compound  system  method  remark  result
amorphous SiO2 with 4.1 OH per nm²  surface O atom (bonded to Si; accepting an H bond from N, accepting an H bond from O; 0.1 Å below the adsorbate-free surface's top heavy atom) beside reacted NEt3 (turned into C6H16N (with H from the slab, with no bond to the surface)), coverage 0.69 per nm²  HSE06 ΔSCF on r2SCAN+rVV10 geometries  its lab check passed, but had no case like this; one small patch, and a learned potential made the glass; the surface is metastable, as it has a lower form; other products may be lower  BE(O 1s) relative to E_vac of the surface prior to adsorption (single-line experimental calibration) 535.82 eV; O 1s relative binding energy (substrate line set to zero) -2.35 eV
hydroxylated monoclinic HfO2(-111), with 2.3 terminal OH and 2.3 bridging OH per nm²  O atom (bonded to C) of intact adsorbed Mo(CO)6, coverage 0.76 per nm²  r2SCAN ΔSCF on r2SCAN+rVV10 geometries  its lab check passed, but had no case like this; a bond of the surface opens  BE(O 1s) relative to E_vac of the surface prior to adsorption (single-line experimental calibration) 538.00 eV; O 1s relative binding energy (substrate line set to zero) 2.79 eV; O 1s CLS in the initial-state approximation, relative to the substrate peak 2.20 eV; O 1s XPS shift due to final-state effects, measured from the substrate's own peak 0.59 eV